Computed values

1. amorphous InGaZnO4, O atom (bonded to 1 In, 1 Ga and 1 Zn at 1.87 to 2.10 Å), quenched structure 4, no defects: r2SCAN with semicore states (remark: such values missed their lab check; a learned potential made the glass) quadrupole coupling C_Q of ¹⁷O 4.39 MHz
2. amorphous In-Ga-Zn oxide (In:Ga:Zn = 3:1:1), O atom (bonded to 1 In, 1 Ga and 1 Zn; 2.44 Å from the defect) at an O vacancy (charge +2; the missing O was bonded to 2 In, 1 Ga and 1 Zn; nearest metals Zn at 2.1 Å, In at 2.4 Å, Ga at 2.5 Å, In at 2.7 Å and Zn at 3.3 Å): LAK on r2SCAN geometries (remark: such values missed their lab check; a learned potential made the glass; includes a lasting rearrangement of the glass) quadrupole coupling C_Q of ¹⁷O 4.35 MHz
3. amorphous In-Ga-Zn oxide (In:Ga:Zn = 1:1:2), O atom (bonded to 2 Ga and 1 Zn at 1.80 to 2.07 Å), defect-free, quenched sample 2: HSE06 on r2SCAN geometries (remark: such values missed their lab check; a learned potential made the glass) quadrupole coupling C_Q of ¹⁷O 4.83 MHz
4. amorphous In-Ga-Zn-O (In:Ga:Zn = 1:2:1), O atom (bonded to 1 In and 2 Ga; 3.38 Å from the defect) at interstitial H (charge +1; as a hydroxyl; nearest metals In at 2.5 Å, Ga at 2.5 Å, In at 2.6 Å, Ga at 3.0 Å and Ga at 3.0 Å): HSE06 on r2SCAN geometries (remark: such values missed their lab check; a learned potential made the glass; includes a lasting rearrangement of the glass) quadrupole coupling C_Q of ¹⁷O 6.69 MHz
5. amorphous In-Ga-O with In:Ga = 1:2, O atom (bonded to 1 In and 2 Ga; 3.26 Å from the defect) at an O vacancy holding one H (charge +1; as H on metal; the missing O was bonded to 4 In; nearest metals In at 2.1 Å, In at 2.2 Å, In at 2.3 Å, Ga at 3.3 Å and In at 3.6 Å): HSE06 on r2SCAN geometries (remark: such values missed their lab check; a learned potential made the glass) quadrupole coupling C_Q of ¹⁷O 5.33 MHz
6. amorphous In-Ga-Zn-O (In:Ga:Zn = 2:1:2), O atom (bonded to 2 In and 2 Zn; 3.20 Å from the defect) at interstitial H (charge +1; as a hydroxyl; nearest metals Zn at 2.5 Å, Zn at 2.5 Å, Zn at 2.5 Å, In at 2.6 Å and In at 2.7 Å): LAK on r2SCAN geometries (remark: such values missed their lab check; a learned potential made the glass; the structure isn't a minimum in HSE06) quadrupole coupling C_Q of ¹⁷O -1.41 MHz
7. amorphous In-Ga-Zn-O (In:Ga:Zn = 2:1:1), O atom (bonded to 2 In, 1 Ga and 1 Zn; 2.50 Å from the defect) at interstitial H (charge -1; as H on metal; nearest metals Ga at 1.9 Å, In at 2.0 Å, Zn at 2.5 Å, In at 3.0 Å and In at 3.1 Å): HSE06 on r2SCAN geometries (remark: such values missed their lab check; a learned potential made the glass; usually not the lowest form at this charge) quadrupole coupling C_Q of ¹⁷O 1.76 MHz